When the V-Mo-Ir compound V₄MoIr₅ (P4/mmm) is calculated with MACE-MPA-0 (machine-learned potential), the bulk modulus is 269 GPa.
When GeSiO₃ (Pm3̄m) is calculated with TM, the calculated smallest direct gap is 2.401 eV.
When Cd₂Zn₃S₄Te (R3m) (with the lattice vectors of Mg₂Zn₃S₄Te) is calculated with PBEsol, the calculated band gap is 0.00 eV.
When TlNiRhCl₆ (thallium nickel rhodium chloride) (P3̄1m) is calculated with M05-2X, the net moment is 0.22 μB/atom.